First-principles data

With PBEsol + Boltzmann transport, we obtain for bcc W(100) with one adsorbed F atom per cell (161 Å² surface cell) (remark: the same calculation in r2SCAN missed its lab check; the bare face reconstructs in this cell) a diffusivity of surface scattering, 1 - p (0 if perfectly specular) of 0.591, a Δρ·d per surface, thick-film limit of 10.23 μΩ cm nm, a diffuse scattering cross section per defect of 18.0 Å² and a surface-defect resistivity increase times thickness, referred to the clean surface, per 1 nm⁻² of defects of 3.12 μΩ cm nm.

With HSE06 ΔSCF on r²SCAN+rVV10 geometries, we obtain for a surface Al atom (bonded to 3 N, and to Cl of the adsorbate; level with the adsorbate-free surface's top heavy atom) beside intact adsorbed AlMe2Cl on bare AlN(10-10) (coverage 1.08 per nm²) (remark: its lab check passed, but had no case like this; at best metastable, as a reacted form is lower) an EB(Al 2p3/2) − EB(substrate Al 2p3/2) of 0.66 eV.

Calculations on aqueous [Au(C6H5N3)(OH)(H2O)2]²⁺ (square planar, singlet, ligand bound by 1 ring N, protonated at ring N; ligand, in any protonation state: benzotriazole) with ωB97M-V/SMD//B3LYP-D4 with no outer waters yield an E_HOMO of -9.680 eV, a LUMO energy level (E_LUMO, potentially a diffuse state) of -1.833 eV, a continuum solvation free energy ΔG_solv of -864.8 kJ mol⁻¹ and a dipole moment about the center of mass of 8.29 D.

Calculations on the reaction SiCl3N(CH3)2* → SiCl2N(CH3)2* + Cl* on Si-terminated C49-TiSi2(021) (axes a < c < b) with optB88-vdW//rev-vdW-DF2 (remark: not checked against measurements) yield a reaction energy relative to isolated adsorbed species, without coadsorbate interactions of -0.90 eV.

With r2SCAN meta-GGA, we obtain for Cl_Ti at the coherent C54-TiSi2(001)/O-terminated SiO2(0001) (α-quartz) interface (substituting for Ti on the interface plane, one solute atom per 0.59 nm², matched at 1:1 surface cells, rotated by 0.1°, SiO2 strained by -2.9% and -3.4%, with a the shortest axis and c the longest) (remark: not checked against measurements; an idealized interface, with no sites tried inside the SiO2; may not be fully relaxed; the solute relaxes over 1 Å off that site) a segregation energy E_seg (zero: solute substituting in bulk TiSi2, negative: bound) of -3.70 eV.

Calculations on a Zn atom (bonded to 4 O; 3.86 Å from the defect) at interstitial H (charge -1; as H on metal; nearest metals In at 1.8 Å, Zn at 1.9 Å, In at 2.7 Å, Zn at 2.8 Å and Zn at 3.6 Å) in amorphous In-Ga-Zn-O (In:Ga:Zn = 5:1:3) with HSE06 on r²SCAN geometries (remark: such values missed their lab check; a learned potential made the glass; usually not the lowest form at this charge) yield a ⁶⁷Zn NMR quadrupolar coupling parameter C_Q of 23.9 MHz.

With optB86b-vdW on r²SCAN geometries, we obtain for Na migration by the vacancy mechanism in ZrN (Fm-3m) (on Zr's site, paired with a vacancy of Zr) (remark: not checked against measurements; activation energies built on it missed their lab check) a migration barrier in all three dimensions of 3.91 eV and a maximum saddle-point energy of the dopant-moving jumps, with the lowest dopant–vacancy pair as zero of 2.30 eV.

Calculations on Ti substituting for one Ni atom at a depth of 4.0 Å in Ni/Si-terminated NiSi(111) (indices refer to a cell with b < a < c) with BEEF-vdW on rescaled rev-vdW-DF2 geometries (remark: the same calculation in rev-vdW-DF2 missed its lab check on pure metals) yield a Ti-on-Ni substitutional formation energy E_form with chemical potentials from the elemental solids (Ni ferromagnetic) of 1.05 eV.

With r²SCAN+rVV10//rev-vdW-DF2, we obtain for the reaction Ru(EtCp)2* → Ru(EtCp)* + (EtCp)* on Ru(0001) precovered with 5.0 H per nm² (in-plane cell area 1.59 nm²) (remark: the same calculation in rev-vdW-DF2 missed its lab check on clean surfaces' barriers; the search may have missed a lower arrangement of the layer; a lower path, on which other bonds change too, may exist; the path may rise further; only an estimate, as no saddle converged) an ETS − EIS, with the adsorbed reactant as initial state of 1.81 eV and an ETS − E(gas-phase reactant) of 0.01 eV.

Calculations on the gas-phase dissociative ionization e⁻ + Mo(iPrCp)2H2 → Mo(iPrCp)2H⁺ (rearranged) + H + 2 e⁻ with r²SCAN-D4//ωB97X-D3(BJ) (remark: not checked against measurements; a ground state's spin is unsure) yield a thermochemical threshold at 0 K of 8.55 eV.

With ωB97M-V/SMD//B3LYP-D4 with no outer waters, we obtain for the aqueous conversion of [Ga(C3H5NO2S)(H2O)3]⁺ (octahedral, singlet, ligand bound by 1 amine N, 1 carboxyl O and 1 thiol S) to [Ga(C3H6NO2S)(OH)(H2O)3]⁺ (octahedral, singlet, ligand bound by 1 amine N and 1 carboxyl O, protonated at thiol S) (balanced by liquid water; ligand, in any protonation state: L-cysteinate) (remark: not checked against measurements) a standard ΔG at 25 °C of 10.1 kJ mol⁻¹.

With GGA-PBEsol, we obtain for a free-standing 0.39 nm thick (100) film of Pt (Fm-3m) (2 atomic layers) (remark: not checked against measurements) an energy ΔE above the bulk crystalline phase (T = 0 K) of 1.076 eV per atom and an energy relative to bulk, normalised to the nominal surface area (T = 0 K) of 2.25 J m⁻².

Calculations on polar orthorhombic (Pca21) ZrO2 with Ba on 6.25% of the cation sites and W on 6.25% of the cation sites (cell and ions relaxed to zero stress, single Zr28Ba2W2O64 SQS cell, single-domain state, 1 along the long axis, 3 along P measured from the fluorite phase) with HSE06 hybrid DFT (remark: not checked against measurements; the polar phase is strongly distorted; uncertain, as one strain is very soft) yield a piezoelectric strain constant d31 of -31.2 pm/V, a piezoelectric strain constant d32 of 10.1 pm/V, a piezoelectric strain constant d15 of -12.9 pm/V and a piezoelectric strain constant d24 of 31.7 pm/V.

Calculations on interstitial S diffusion in Al2Cu (I4/mcm) (fastest direction: [001]) with PBEsol + harmonic transition-state theory on rescaled r²SCAN geometries and vibrations (remark: not checked against measurements; most of the impurity would be trapped at vacancies, so a measured diffusivity would be lower) yield a log₁₀[D(100 °C)/(m² s⁻¹)] of -19.7, a log₁₀[D(400 °C)/(m² s⁻¹)] of -13.5, a log₁₀[D(800 °C)/(m² s⁻¹)] of -10.7, an activation energy for diffusion from the Arrhenius slope at 400 °C of 1.02 eV and a log₁₀[D₀/(m² s⁻¹)] at 400 °C of -5.9.

Calculations on a defect pair of a native N interstitial and a substitutional B impurity at the Ga site in GaN (charge 0, spin 1/2, about Cs symmetry, nucleus: Ga with 4 N at 1.91 to 2.01 Å, 2.41 Å from the atom with the most spin, mean of 2 alike) with HSE06 hybrid DFT (remark: the isotropic part lacks core polarization) yield an isotropic hyperfine parameter a(⁶⁹Ga) of 65.4 MHz and a b(⁶⁹Ga) (axial hf term, A∥ = a + 2b) of 8.00 MHz.

With RPBE at r²SCAN's lattice, we obtain for a substitutional B impurity at the Ga site in AsGa (charge 0, Td symmetry, local vibrational mode: the only one, 3-fold degenerate) a harmonic frequency calculated in the 64-atom host supercell with one k-point of 514 cm^-1.